DFT results

Q: What does WC give for α′-InAg$_{3}$ (space group Pm-3m, cubic)?
A: The density of states within about 0.2 eV of the Fermi level is 0.295 states/eV per atom and the mean Fermi velocity is 12.22 10⁵ m/s.

Q: What does DFT-r2SCAN give for the W-Au compound WAu$_{5}$ (space group P-62m, hexagonal)?
A: The density of states within about 0.2 eV of the Fermi level is 0.574 states/eV per atom.